Simulation summary

| Crystal | Space group | System | Functional | Remark | Result |
|---|---|---|---|---|---|
| HfO2(-111) (monoclinic, hydroxylated, 2.3 terminal OH nm⁻² + 2.3 bridging OH nm⁻²) | - | O atom (bonded to S, and to Hf of the surface; one of 2 alike) of intact adsorbed MeSO3H, coverage 0.76 per nm² | r2SCAN ΔSCF on r2SCAN+rVV10 geometries | its lab check passed, but had no case like this; at best metastable, as a reacted form is lower | O 1s core-level binding energy (CLBE, from the surface's pre-adsorption vacuum level, aligned to one measured peak) 538.45 eV; ΔBE(O 1s) vs. the substrate peak 3.24 eV; O 1s BE shift from the substrate line (initial-state part only) 2.03 eV; final-state (screening) contribution to the O 1s binding energy shift from the substrate line 1.21 eV |
| Si36N22C28H54 model of a-SiCN:H at 39 at% H | - | reaction Si-C + H2O → Si-OH + H-C of one molecule with one Si-C bond, at one 1.9 Å bond picked as typical, with the attacked Si bonded to 1 N and 3 C, and the leaving C to 1 H and 3 Si at angles of 104°, 110° and 121° to the bond | PBE0-D3(BJ) on r2SCAN+rVV10 geometries | the glass is a bond-switching model | calculated band gap at Γ of the host cell before the molecule is added 5.46 eV; calculated band gap E_g of the simulation cell (Γ point, pre-reactive complex) 5.44 eV; calculated Γ-point band gap of the cell at the transition state 5.42 eV; calculated zone-centre energy gap of the cell at the product geometry 5.18 eV |
| dissociation of surface-bound cyclo[C(CCH3)CHCHCHCH] into cyclo[C(CCH3)CCHCHCH]* and H* on CoSi2(111) terminated by Si | - | - | RPBE//rev-vdW-DF2 | not checked against measurements | reaction energy at infinite separation of the adsorbed species -0.08 eV |
| amorphous InGaZnO4 quenched at 270 K/ps | - | Ga atom (bonded to 4 O; to 5 O without the defect; 2.34 Å from the defect) at an O vacancy holding one H (charge -1; as H on metal; the missing O was bonded to 2 In and 2 Ga; nearest metals Ga at 1.8 Å, Ga at 2.3 Å, In at 2.5 Å, Zn at 3.4 Å and In at 3.5 Å) | HSE06 on r2SCAN geometries | such values missed their lab check; a learned potential made the glass; the structure isn't a minimum in HSE06; it may ionize in a larger cell; metals trap two of the electrons, and in HSE06 such forms are almost never as stable as charge +1; includes a lasting rearrangement of the glass | ⁷¹Ga NMR quadrupolar coupling parameter C_Q -23.6 MHz |
| Ru(Me-amd)2(CO) adsorbed on Ru(10-11) | - | Me-amd: N,N'-dimethylacetamidinate | rev-vdW-DF2 | this method missed its lab check | formation energy E_f with respect to solid ruthenium and gaseous CH4, NH3, H2O and H2 6.26 eV |
| gas-phase reaction GaF3(thf) → GaF3 + THF | - | thf: tetrahydrofuran | a collision-limit estimate on ωB97M(2)//PBE0-D3(BJ) | not checked against measurements | maximum possible log10 k∞ at 200 °C, k∞ in s⁻¹ 2.5; maximum possible log10 k∞ at 300 °C, k∞ in s⁻¹ 5.1; maximum possible log10 k∞ at 400 °C, k∞ in s⁻¹ 6.9 |
| ordered Hf0.5Zr0.5O2 | Cmmm | substitutional W on the Hf site (WHf), with the pure elements as reservoirs | rev-vdW-DF2 with HSE06 band edges | not checked against measurements | ΔH_f (E_F = E_VBM + E_g/2) 4.25 eV; q minimizing the formation energy E_f(q) at E_F = E_g/2 above the VBM 2 e |
| gas-phase silyl group transfer between InCl3 and SiH4 producing In(SiH3)Cl2 and HCl | - | - | CCSD(T)//ωB97X-D3(BJ) | not checked against measurements; its basis overbinds saddles with such heavy atoms, so the barrier is probably too low | activation enthalpy at 298 K relative to the separated reactants on the singlet surface 138.8 kJ/mol |
| Si | - | Al–Au complex (AlSi–AuSi), charge -1, spin 1/2, about Cs symmetry, nucleus: Al with 3 Si at 2.43 to 2.44 Å and 1 Au at 2.53 Å, part of the defect, 3.77 Å from the atom with the most spin | r2SCAN on HSE06 geometries | - | ²⁷Al C_Q 14.9 MHz; local spin population from Voronoi analysis 0.011 electrons |
| monoclinic ZrO2(-111) fluorinated to 18.0 F atoms/nm² | - | surface Zr atom (bonded to 3 O and 4 F; 2.3 Å below the surface's top heavy atom; one of 3 alike) | r2SCAN ΔSCF on r2SCAN+rVV10 geometries | its lab check passed, but had no case like this; the surface is metastable, as it has a lower form; less sure for a transition metal in a compound | ΔBE(Zr 3d5/2) vs. the substrate peak 0.88 eV; Zr 3d5/2 BE shift from the substrate line (initial-state part only) 0.53 eV; final-state (screening) contribution to the Zr 3d5/2 binding energy shift from the substrate line 0.35 eV |
| TaAs | I4_1md | freestanding nanowire (growth direction [110], diameter 0.43 nm), 4 atoms per repeat, as Ta2As2 | PBEsol on rescaled r2SCAN geometries | this method missed its lab check on elements' work functions | work function 4.66 eV |
| clean RuAl(110) slab | - | O atom (bonded to Mo) of intact adsorbed MoO2Cl2, coverage 1.00 per nm² | PBEsol ΔSCF on r2SCAN+rVV10 geometries | not checked against measurements; partly dissociated, with a bond stretched by over 18%; at best metastable, as a reacted form is lower | O 1s CLS vs. Mo-bonded O in gas-phase MoO2Cl2 (WF of the adsorbate-free surface added) -3.50 eV |
| SiH2F2* ⟶ SiHF2* + H* at the Si-terminated (011) facet of RhSi (MnP structure type, lattice constants b < a < c) | - | - | harmonic transition-state theory on optB88-vdW//rev-vdW-DF2 | the same calculation in rev-vdW-DF2 missed its lab check on barriers; the barrier may be too low, as DFT didn't follow the whole path | base-10 logarithm of the forward reaction rate constant in s⁻¹ at 200 °C 13.0; base-10 logarithm of the forward reaction rate constant in s⁻¹ at 300 °C 13.0; base-10 logarithm of the forward reaction rate constant in s⁻¹ at 400 °C 13.0; base-10 logarithm of the per-site reverse rate constant in s⁻¹ at 300 °C and unit coverages 5.5; log10 of the probability of reaction per surface impingement from the gas at 300 °C 0.0 |
| amorphous In-Ga mixed oxide with a molar In-to-Ga ratio of 3:1 | - | In atom (bonded to 5 O; to 6 O without the defect; 3.42 Å from the defect) at an O vacancy (charge +2; the missing O was bonded to 4 In; nearest metals In at 2.0 Å, In at 2.2 Å, In at 2.3 Å, In at 3.0 Å and Ga at 3.2 Å) | LAK on r2SCAN geometries | such values missed their lab check, which had only other elements; a learned potential made the glass | quadrupole coupling constant C_Q of ¹¹⁵In 161 MHz |
| the reaction SiH3SiH* → SiH3* + SiH* on Si-terminated TiSi(210) (axes b < c < a) | - | - | r2SCAN+rVV10//rev-vdW-DF2 | not checked against measurements | reaction energy at infinite separation of the adsorbed species 0.20 eV |
| Si in place of one Ir atom 0.8 Å below the Si-terminated IrSi(011) surface | - | axes b < a < c | rev-vdW-DF2 | this method missed its lab check on pure metals; metastable, as the impurity lies lower away from the site; reference state: a whole plane shifted sideways, so it may depend on the slab's size | energy of segregation from the corresponding site 3.5 Å deep to this site (negative if favorable) -0.46 eV |
| clean Si(001)-(2×1) with a single subsurface As dopant atom just under the site | - | reaction BH3(g) → BH2* + H* (dissociative adsorption) at the two atoms of one dimer (bare Si and bare Si), 2.36 nm² cell | transition-state theory on r2SCAN+rVV10 | this method missed its lab check on barriers | log10 k_ads→TS (k in s⁻¹) at 400 °C 12.1 |
| gaseous AlH3(NCMe) | - | name: (acetonitrile)trihydridoaluminium | ωB97X-D3(BJ) | - | Hirshfeld partial charge on aluminum 0.28 e; Hirshfeld net atomic charge of each hydrogen atom bonded only to the central aluminum atom -0.19 e; Hirshfeld charge on the acetonitrile ligand 0.29 e |
| layered hexagonal ZnO doped with 50 cat% Mg, held flat | - | clamped to the wurtzite phase's (0001) plane at +2% biaxial strain, one quasi-random Zn24Mg24O48 cell | r2SCAN+rVV10 | not checked against measurements | unit-cell dimension a 3.312 angstrom; c-axis length 4.476 angstrom |
| TiN (100), bare | - | reaction HCOOH → O2CH* + H* (by O-H scission, with the H going to the surface's N), 1.16 nm² cell, gas at 10 Pa | transition-state theory on rev-vdW-DF2//r2SCAN+rVV10 | this method missed its lab check on sticking probabilities | log10 of the forward rate constant from the adsorbed state (s⁻¹) at 250 °C 12.9; common logarithm of the rate coefficient for the reverse process (per second) at 250 °C 8.2; log10(forward TOF / s⁻¹) at 250 °C, without the back reaction 4.5 |
| α-cristobalite SiO2(101) with 4.9 single silanols per nm² | - | etch step (*O)3Sn(OH) + HF(g) + H2O(g) → (*O)3SnF + H2O(g) + H2O(g) (HF replacing OH, with H2O as the proton's relay; Sn in place of the reacting Si atom), 1.63 nm² cell | RPBE//r2SCAN+rVV10 | r2SCAN+rVV10 missed its lab check on barriers; a barrierless path may exist; a higher saddle may lie on the way; a lower adsorbed state, with the proton already passed, may exist; the saddle covers only a later part of the step | activation barrier relative to the adsorbed reactants 0.20 eV; maximum energy increase from any state to any later state along the reaction path, counting desorption 0.62 eV |
| Ti36Al54C10 in the amorphous state | - | melt-quenched, atoms at rest | LDA + Kubo-Greenwood on PBEsol geometries | the same calculation in r2SCAN missed its lab check on glasses; some light atoms bonded to each other; a learned potential made the glass | residual electrical resistivity 186 uOhm cm |
| Cu | Fm-3m | freestanding 0.76-nm-thick (110)-oriented thin film, 6 atomic layers, with 5.5 N atoms/nm² adsorbed in an ordered layer on the top face, 300 K, current along [1-10] | RPBE on rescaled r2SCAN geometries | not checked against measurements | ballistic-limit G/W (chemical potential shift Δμ = -0.2 eV) 5.87 G₀/nm; ballistic-limit G/W (chemical potential shift Δμ = -0.1 eV) 4.82 G₀/nm; ballistic-limit G/W (chemical potential shift Δμ = +0.1 eV) 4.57 G₀/nm; ballistic-limit G/W (chemical potential shift Δμ = +0.2 eV) 5.94 G₀/nm |
| Ni2Si | Pnma | Cl interstitial defect (Cl_i) | LAK + defect scattering theory | not checked against measurements | orientationally averaged specific residual resistivity (dilute limit) 35.6 μΩ cm per at.% |
| 4H-SiC | P6_3mc | O–O complex (OC–OC), in its lowest form at each charge | r2SCAN meta-GGA | not checked against measurements | P_min (q = -1, E_F at VBM), lowest principal value of the elastic dipole tensor P_ij (P > 0 for expansion) -1.3 eV; intermediate principal component of the defect elastic dipole in charge state -1, Fermi energy at the valence-band maximum, positive for a defect that expands the host 2.0 eV; highest principal component of the elastic dipole tensor, P_max (charge state -1, Fermi level at the valence band maximum, positive for expansion of the host) 12.4 eV |
| LaAu2 | P6/mmm | r2SCAN structure | r2SCAN + Boltzmann transport with a constant mean free path | not checked against measurements; the lattice has imaginary phonons at 295 K in one or more functionals | transverse orbital magnetoresistance Δρ/ρ at Bλ = 100 T nm (averaged over three axes) 1.0 %; transverse orbital magnetoresistance Δρ/ρ at Bλ = 1000 T nm (averaged over three axes) 36 %; orbital Δρ_∥/ρ_0 averaged over three axes at Bℓ = 100 T·nm 0.43 %; orbital Δρ_∥/ρ_0 averaged over three axes at Bℓ = 1000 T·nm 8.4 % |
| gas-phase reaction TiCl2(OH)2 → TiCl2(OH) + OH | - | - | a collision-limit estimate on ωB97M-V//PBE0-D3(BJ) | not checked against measurements | maximum possible log10 k∞ at 200 °C, k∞ in s⁻¹ -27.2; maximum possible log10 k∞ at 300 °C, k∞ in s⁻¹ -19.4; maximum possible log10 k∞ at 400 °C, k∞ in s⁻¹ -13.9 |
| gaseous OsMe2 | - | name: dimethylosmium | PBE0-D3(BJ)//ωB97X-D3(BJ) | the singlet is spin-contaminated, so the true gap is probably about twice this | singlet–triplet electronic energy gap (E_S − E_T) 0.38 eV |
| interstitial H in amorphous In-Ga oxide (In:Ga = 1:2) | - | charge -1, with H bonded to Ga at 1.80 Å, In at 2.09 Å, In at 2.38 Å, and 2.51 Å from the nearest O | r2SCAN meta-GGA | a learned potential made the glass; this method's wavenumbers just missed their lab check | highest hydrogen mode frequency, harmonic 1212 cm-1; Bader charge of the hydrogen atom -0.49 e |
| H interstitial in amorphous In-Ga-Zn-O (In:Ga:Zn = 2:3:1) | - | charge -1, with H bonded to Zn at 1.77 Å, In at 1.93 Å, and 2.60 Å from the nearest O | r2SCAN meta-GGA | a learned potential made the glass; this method's wavenumbers just missed their lab check | highest hydrogen mode frequency, harmonic 1192 cm-1; Bader charge of the hydrogen atom -0.45 e |
| CoH(PF2)(PF3)* on Al/Co-terminated CoAl(110) | - | - | rev-vdW-DF2 | - | nearest-neighbor distance from adsorbate Co to surface Co 2.32 angstrom; shortest Co-Al distance (adsorbate Co, surface Al) 2.44 angstrom; shortest P-Co distance (adsorbate P, surface Co) 2.09 angstrom; shortest H-Co distance (adsorbate H, surface Co) 1.60 angstrom; length of the longest Co-P bond within the adsorbed species 2.05 angstrom; length of the longest F-P bond within the adsorbed species 1.61 angstrom |
| rocksalt MgO | - | (001) film clamped to the lattice of TiN, space group I4/mmm, pseudocubic axes a ≤ b | r2SCAN+rVV10 | not checked against measurements; functionals give different space groups | length of lattice vector a 4.224 angstrom; unit-cell edge length b 4.224 angstrom; cell length c 4.166 angstrom; cell volume divided by the number of formula units 18.58 Å3 |